Simulation summary

Compound, Symmetry, Case, Method, Result
TaSn3S5TeSe2, Pm, -, r2SCAN+rVV10, ρ_calc 5.462 g/cm3; mean NN distance 2.565 angstrom; a 6.131 angstrom; b-axis length 3.670 angstrom; lattice parameter c 13.28 angstrom; lattice angle β of the conventional cell 90.83 °
MgZrRu4, F-43m, +3% biaxial strain in the (001) plane, r2SCAN meta-GGA, ρ_calc 8.862 g/cm3; mean NN distance 2.669 angstrom; shortest bond length from Mg to its first coordination sphere 2.913 angstrom; longest Mg–neighbour distance in the first coordination sphere 3.166 angstrom; strain perpendicular to the (001) plane -4.265 %
Sr2ZnCd3Ga2Si2, C2, -, r2SCAN meta-GGA, ρ_calc 5.841 g/cm3; mean NN distance 2.725 angstrom; a 6.280 angstrom; b-axis length 11.16 angstrom; lattice parameter c 6.276 angstrom; lattice angle β of the conventional cell 90.09 °
antiperovskite La3InO, Pm-3m, +1.5% uniaxial strain along [110], r2SCAN meta-GGA, ρ_calc 6.862 g/cm3; mean NN distance 2.752 angstrom; shortest bond length from In to its first coordination sphere 3.580 angstrom; longest In–neighbour distance in the first coordination sphere 3.650 angstrom; average transverse strain -0.391 %
GaAl3As4, P-43m, +1.5% biaxial strain in the (001) plane, r2SCAN meta-GGA, ρ_calc 4.030 g/cm3; mean NN distance 2.469 angstrom; shortest bond length from Ga to its first coordination sphere 2.476 angstrom; longest Ga–neighbour distance in the first coordination sphere 2.476 angstrom; strain perpendicular to the (001) plane -1.419 %
Zr2OS, P63/mmc, -, r2SCAN meta-GGA, ρ_calc 6.521 g/cm3; mean NN distance 2.416 angstrom; a 3.234 angstrom; lattice parameter c 12.96 angstrom; mean distance d_avg of the 6 nearest atoms from the O site 2.355 angstrom
BaInSi2Ge, Imm2, -, r2SCAN meta-GGA, ρ_calc 5.125 g/cm3; mean NN distance 2.816 angstrom; a 4.514 angstrom; b-axis length 4.738 angstrom; lattice parameter c 11.54 angstrom; average distance from the Si site to its first coordination shell 2.694 angstrom
Nb4C3N, Cmmm, -, r2SCAN meta-GGA, ρ_calc 7.834 g/cm3; mean NN distance 2.201 angstrom; a 6.315 angstrom; b-axis length 8.948 angstrom; lattice parameter c 3.163 angstrom; mean distance d_avg of the 6 nearest atoms from the Nb site 2.236 angstrom
TaCoNiCu, Pmmm, -, r2SCAN meta-GGA, ρ_calc 12.22 g/cm3; mean NN distance 2.516 angstrom; a 3.408 angstrom; b-axis length 3.702 angstrom; lattice parameter c 3.899 angstrom; mean distance d_avg of the 12 nearest atoms from the Co site 2.598 angstrom
PbZn4Se3Te2, R3m, -, r2SCAN meta-GGA, ρ_calc 5.792 g/cm3; mean NN distance 2.573 angstrom; a 4.144 angstrom; lattice parameter c 55.58 angstrom; mean distance d_avg of the 4 nearest atoms from the Pb site 3.112 angstrom
K2GaBiO4, P2/m, -, HSE06 hybrid DFT, ρ_calc 5.880 g/cm3; mean NN distance 2.268 angstrom; a 5.812 angstrom; b-axis length 3.345 angstrom; lattice parameter c 6.410 angstrom; lattice angle β of the conventional cell 107.5 °
TaAl2, Pmmn, -, r2SCAN meta-GGA, ρ_calc 7.747 g/cm3; mean NN distance 2.799 angstrom; a 3.437 angstrom; b-axis length 3.483 angstrom; lattice parameter c 8.415 angstrom; mean distance d_avg of the 12 nearest atoms from the Ta site 2.922 angstrom
Cd3Sn3Se5Te, P3m1, -, r2SCAN meta-GGA, ρ_calc 4.973 g/cm3; mean NN distance 2.746 angstrom; a 4.301 angstrom; lattice parameter c 25.34 angstrom; mean distance d_avg of the 4 nearest atoms from the Sn site 2.996 angstrom
MgCeCo2P2, P-3m1, -, DFT (PBEsol), ρ_calc 6.567 g/cm3; mean NN distance 2.425 angstrom; a 3.934 angstrom; lattice parameter c 6.495 angstrom; mean distance d_avg of the 14 nearest atoms from the Ce site 3.119 angstrom
Be3Zn5S5Se3, P3m1, -, r2SCAN meta-GGA, ρ_calc 4.145 g/cm3; mean NN distance 2.245 angstrom; a 3.750 angstrom; lattice parameter c 24.70 angstrom; mean distance d_avg of the 4 nearest atoms from the Be site 2.214 angstrom
Lu3ScHf2C4, C2, -, r2SCAN meta-GGA, ρ_calc 9.878 g/cm3; mean NN distance 2.326 angstrom; a 5.875 angstrom; b-axis length 10.16 angstrom; lattice parameter c 5.875 angstrom; lattice angle β of the conventional cell 110.9 °